First-principles data

compound; symmetry; system; method; surface energy [J/m2]
ordered Ge0.5Si0.5O2; C2/m; (100) facet, 4.4 Å thick film; GGA-PBEsol; 1.93
Sb2Te3; Immm; (100) facet, 6.5 Å thick film; MACE-MPA-0 (machine-learned potential); 0.24